First-principles data

r2SCAN+rVV10 gives Al2Be2CsSbTe4 (001) [P-42_1m, tetragonal] a semilocal IP of 1.14 eV and a semilocal EA of -0.51 eV.
DFT-r2SCAN gives AuAgBaGeS4 [C2, monoclinic] a volume per atom of 24.7 A^3/atom.
DFT-r2SCAN gives RhSiTe (100) [P2_1/c, monoclinic] (remark: on (100), with the saddle 0.05 eV below the gas) an E_a(H2(g) dissociative adsorption, r2SCAN) of 0 eV.
r2SCAN+rVV10 gives CoCd3 [I4/mmm] a volume per atom of 17.9 A^3/atom.